Computed values

Crystal & System & Functional & Remark & Stacking energy relative to AbbA BaaB [meV per unit cell] & Spacing of the atomic planes bounding the van der Waals gap [Å] \\
\hline
bilayer of GaSe-type GaInTe2 (Te-Ga-In-Te from the bottom) on GaSe-type GaInTe2 (Te-In-Ga-Te from the bottom) in AbbA CbbC stacking & sites lettered from the bottom, anions in capitals & rev-vdW-DF2 & not checked against measurements; sensitive to the choice of valence shells & -14.74 & 3.223 \\